Calculated properties

1. rhenium nitride tetrachloride [I4, no. 79], W at the Re position, 1 in 4: DFT-LDA net spin moment of the cell 0.997 μB, largest spin moment on one atom 0.315 μB
2. vacancy-ordered double perovskite rubidium hexachloroplatinate [Fm-3m, no. 225], Se at the Cl position, 16.7% Se: GGA-PBE net spin moment of the cell 1 μB, largest spin moment on one atom 0.428 μB
3. Na2HCl [R-3m, no. 166], Te at the Cl position, under -0.8% of biaxial strain in the (0001) plane ({111} on the underlying cubic axes), 1 in 7: GGA-PBE net spin moment of the cell 1 μB, largest spin moment on one atom 0.786 μB
4. AlGaP2 [P-4m2, no. 115], neutral interstitial H atom, 32-atom cell: DFT-LDA (remark: doubtful) net spin moment of the cell 0.378 μB, largest spin moment on one atom 0.042 μB
5. Ba2ZrTiO6 [Fm-3m, no. 225], neutral vacant Ba site, 40-atom cell: r²SCAN (remark: doubtful: the moment doesn't fit the electron count, so bands are partly filled on this k-mesh) net spin moment of the cell 0.667 μB, largest spin moment on one atom 0.032 μB
6. InAl3N4 [P3m1, no. 156], neutral vacant Al site (site 1 of 3), 32-atom cell: GGA-PBEsol (remark: doubtful: the moment doesn't fit the electron count, so bands are partly filled on this k-mesh) net spin moment of the cell 1.357 μB, largest spin moment on one atom 0.400 μB
7. Mg4SnGeSi2N8 [P1, no. 1], Ga at the Si position (site 1 of 2), 1 in 4: GGA-PBEsol net spin moment of the cell 0.944 μB, largest spin moment on one atom 0.139 μB
8. MgZn7O8 [Amm2, no. 38], neutral vacant Zn site (site 2 of 4), 32-atom cell: r²SCAN net spin moment of the cell 2 μB, largest spin moment on one atom 0.376 μB